crystal; case; theory; remark; solute segregation energy, referenced to a substitutional site in bulk RhAl (negative values favour segregation) [eV]
substitutional Si on the Al site at the Σ3 (111)[1-10] symmetric tilt grain boundary of CsCl-type RhAl; segregation site: most compressed Al, boundary area per solute atom = 0.61 nm²; r2SCAN; not checked against measurements; -0.12